transition state 2 in the aqueous-phase scission of the Ge-Ge bond of Ge(GeH3)(OH)2-GeH3, a cluster model of Ge, by the HF2⁻ anion, 4 further explicit waters, etchant at 1 mol/L, associative path; at this point: Ge-Ge breaks and H transfer; ωB97M-V/SMD//B3LYP-D4; Ge-Ge Wiberg bond order (bond to the leaving group) 0.12; intrinsic atomic orbital charge on the central Ge 1.35 e; intrinsic atomic orbital charge on the leaving Ge -0.37 e